When Nb2CoSi2 [Immm] is calculated with MACE-MPA-0 (machine-learned potential), the G_H is 130.0 GPa, the modulus of elasticity (Hill average) is 323.1 GPa, the Voigt-Reuss-Hill Poisson ratio ν_VRH is 0.243, the v_L (polycrystal) is 7.374 km s⁻¹, the speed of sound (shear waves, polycrystal) is 4.298 km s⁻¹ and the elastic Debye temperature θ_D is 586.1 K.
We ran Stillinger-Weber (force field) on Zn2Cd2SeTe3 [C2] and found that its G_H is 23.25 GPa, its modulus of elasticity (Hill average) is 60.86 GPa, its Voigt-Reuss-Hill Poisson ratio ν_VRH is 0.309, its v_L (polycrystal) is 3.820 km s⁻¹, its speed of sound (shear waves, polycrystal) is 2.009 km s⁻¹ and its elastic Debye temperature θ_D is 216.6 K.
When In7P3As3Sb [R3m] is calculated with PET-MAD-S 1.6 (machine-learned potential), the G_H is 25.37 GPa, the modulus of elasticity (Hill average) is 66.27 GPa, the stiffness matrix element C11 is 95.89 GPa, the stiffness matrix element C12 is 40.15 GPa, the stiffness matrix element C13 is 33.84 GPa and the stiffness matrix element C33 is 106.0 GPa.
When CaAuMnSi2 [I-4m2] is calculated with MACE-MPA-0 (machine-learned potential), the G_H is 46.03 GPa, the modulus of elasticity (Hill average) is 115.7 GPa, the stiffness matrix element C11 is 136.2 GPa, the stiffness matrix element C12 is 37.67 GPa, the stiffness matrix element C13 is 56.35 GPa and the stiffness matrix element C33 is 143.9 GPa.
When BaCaMg [Imma] is calculated with PET-MAD-S 1.6 (machine-learned potential), the G_H is 10.98 GPa, the modulus of elasticity (Hill average) is 26.90 GPa, the Voigt-Reuss-Hill Poisson ratio ν_VRH is 0.225, the v_L (polycrystal) is 3.433 km s⁻¹, the speed of sound (shear waves, polycrystal) is 2.044 km s⁻¹ and the elastic Debye temperature θ_D is 193.1 K.
When calcite LuBO3 [R-3c] is calculated with PBEsol, the G_H is 66.06 GPa, the modulus of elasticity (Hill average) is 173.6 GPa, the stiffness matrix element C11 is 294.0 GPa, the stiffness matrix element C12 is 126.5 GPa, the stiffness matrix element C13 is 111.2 GPa and the stiffness matrix element C33 is 172.0 GPa.
We ran PET-OMAD-S (machine-learned potential) on AgCd2InSe4 [I-42m] and found that its G_H is 15.00 GPa, its modulus of elasticity (Hill average) is 40.99 GPa, its stiffness matrix element C11 is 63.32 GPa, its stiffness matrix element C12 is 45.74 GPa, its stiffness matrix element C13 is 45.44 GPa and its stiffness matrix element C33 is 61.32 GPa.
When ScZrIn6 [P4/mmm] is calculated with PET-MAD-S 1.6 (machine-learned potential), the G_H is 21.69 GPa, the modulus of elasticity (Hill average) is 58.42 GPa, the stiffness matrix element C11 is 94.38 GPa, the stiffness matrix element C12 is 42.55 GPa, the stiffness matrix element C13 is 53.19 GPa and the stiffness matrix element C33 is 86.06 GPa.
When Mg4Mn4Sn2SiGe [Imm2] is calculated with PET-OMat-S (machine-learned potential), the G_H is 34.31 GPa, the modulus of elasticity (Hill average) is 87.59 GPa, the maximum zone-centre vibrational frequency of the computational cell is 311.9 1/cm, the ΔH_mix relative to Mg4Mn4Si3Ge (I4mm) and Mg4Mn4Sn3Ge (I4mm) is 22.12 meV/atom, the Voigt-Reuss-Hill Poisson ratio ν_VRH is 0.277 and the v_L (polycrystal) is 4.672 km s⁻¹.
When MgCu2SnTe3Se [Cm] is calculated with PET-OMat-S (machine-learned potential), the G_H is 17.77 GPa, the modulus of elasticity (Hill average) is 47.10 GPa, the Voigt-Reuss-Hill Poisson ratio ν_VRH is 0.325, the v_L (polycrystal) is 3.623 km s⁻¹, the speed of sound (shear waves, polycrystal) is 1.844 km s⁻¹ and the elastic Debye temperature θ_D is 200.1 K.
When Zr4PdZn [P4/mmm] is calculated with PET-OMat-S (machine-learned potential), the G_H is 35.93 GPa, the modulus of elasticity (Hill average) is 96.48 GPa, the stiffness matrix element C11 is 148.9 GPa, the stiffness matrix element C12 is 67.68 GPa, the stiffness matrix element C13 is 92.66 GPa and the stiffness matrix element C33 is 115.5 GPa.
We ran MACE-MPA-0 (machine-learned potential) on MnFe2Ga3 [Cmmm] and found that its G_H is 51.37 GPa, its modulus of elasticity (Hill average) is 136.4 GPa, its Voigt-Reuss-Hill Poisson ratio ν_VRH is 0.328, its v_L (polycrystal) is 5.054 km s⁻¹, its speed of sound (shear waves, polycrystal) is 2.559 km s⁻¹ and its elastic Debye temperature θ_D is 360.9 K.
We ran PET-OMat-S (machine-learned potential) on Ti10CdIn [C2/m] and found that its G_H is 35.08 GPa, its modulus of elasticity (Hill average) is 93.66 GPa, its maximum zone-centre vibrational frequency of the computational cell is 234.6 1/cm, its ΔH_mix relative to Ti5In (Cmmm) and Ti5Cd (Cmmm) is -0.636 meV/atom, its Voigt-Reuss-Hill Poisson ratio ν_VRH is 0.335 and its v_L (polycrystal) is 5.093 km s⁻¹.
We ran MACE-MPA-0 (machine-learned potential) on ordered Cd0.2Zn0.8O [I4/mmm] and found that its G_H is 53.93 GPa, its modulus of elasticity (Hill average) is 145.1 GPa, its stiffness matrix element C11 is 227.4 GPa, its stiffness matrix element C12 is 99.61 GPa, its stiffness matrix element C13 is 131.8 GPa and its stiffness matrix element C33 is 229.6 GPa.
We ran PBEsol on Hg4S2SeTe [R3m] and found that its G_H is 14.12 GPa, its modulus of elasticity (Hill average) is 38.79 GPa, its stiffness matrix element C11 is 74.76 GPa, its stiffness matrix element C12 is 40.94 GPa, its stiffness matrix element C13 is 36.66 GPa and its stiffness matrix element C33 is 83.52 GPa.
When BiScO2S [P4mm] is calculated with SevenNet-l3i5 (machine-learned potential), the G_H is 20.63 GPa, the modulus of elasticity (Hill average) is 57.47 GPa, the stiffness matrix element C11 is 156.8 GPa, the stiffness matrix element C12 is 82.73 GPa, the stiffness matrix element C13 is 63.78 GPa and the stiffness matrix element C33 is 101.5 GPa.